DFT results

SH-treated Ga dangling bond (N3 back-bonded) near the Si$_{3}$N$_{4}$/GaN interface on the polar faces, 0.6 Å inside GaN from interface 1, Si$_{3}$N$_{4}$/GaN on the (0001) Ga face / TASK (remark: one site in one model; a metastable level in HSE06; the glass itself may hold the carrier; a lower structure may be missing; the passivant also bonds to other atoms; a nearby site is lower; a lower state of another sort isn't counted; the defect moves or rebonds away from this site; the carrier is trapped on other atoms nearby; its depth differs with its charge; the same calculation in HSE06 missed its lab check) / ε(+1/0) − E$_{VBM}$, GaN 0.28 eV
N vacancy near the interface of pseudomorphic Al$_{0.5}$Ga$_{0.5}$N on GaN(0001), 4.1 Å deep on the Al$_{0.5}$Ga$_{0.5}$N side of interface 2 with N-polar (000$\bar{1}$) GaN, 2 Al + 2 Ga neighbours / HSE06 (remark: one site in one model; this method missed its lab check) / ε(+3/+1) − E$_{VBM}$, GaN 0.37 eV / (+3/+1) charge transition level below the CBM of GaN 2.84 eV / ε(+3/+1) − E$_{VBM}$, Al$_{0.5}$Ga$_{0.5}$N 0.80 eV / (+3/+1) charge transition level below the CBM of Al$_{0.5}$Ga$_{0.5}$N 3.35 eV / ε(+1/0) − E$_{VBM}$, GaN 3.11 eV / (+1/0) charge transition level below the CBM of GaN 0.10 eV
oxygen vacancy near the Al$_{2}$SiO$_{5}$/GaN(0001) interface, 3.7 Å into a-Al$_{2}$SiO$_{5}$ from interface 2, N-face GaN(000$\bar{1}$)/a-Al$_{2}$SiO$_{5}$, site bonded to 1 Al and 1 Si / TASK (remark: one site in one model; includes a wider rearrangement of the stack; not converged with the cell's size; a lower structure may be missing; the same calculation in HSE06 missed its lab check) / ε(+2/0) − E$_{VBM}$, GaN 2.91 eV
O vacancy near the interface of a SiO$_{2}$ layer on the polar faces of GaN, SiO$_{2}$/GaN interface #2 (N-polar, (000$\bar{1}$)), 1.4 Å on the amorphous SiO$_{2}$ side / HISS (remark: one site in one model; a metastable level in HSE06; the same calculation in HSE06 missed its lab check) / ε(+1/0) − E$_{VBM}$, GaN 1.56 eV
an O vacancy near the interface of HfO2 on GaN(0001), 3.5 Å into the amorphous HfO2 from interface 2, the N face, (000-1), of GaN against HfO2, at a site bonded to 4 Hf / TASK (remark: one site in one model; a metastable level in HSE06; the same calculation in HSE06 missed its lab check) / ε(+1/0) − E$_{VBM}$, GaN 3.04 eV
O vacancy with added H near the Al$_{2}$O$_{3}$/GaN(0001) interface, Al$_{2}$O$_{3}$/GaN interface #1 (Ga-polar, (0001)), 2.7 Å on the amorphous Al$_{2}$O$_{3}$ side / HISS (remark: one site in one model; the passivant doesn't stay bonded at the defect; includes a wider rearrangement of the stack; its depth differs with its charge; the same calculation in HSE06 missed its lab check) / ε(+3/+1) − E$_{VBM}$, GaN 2.60 eV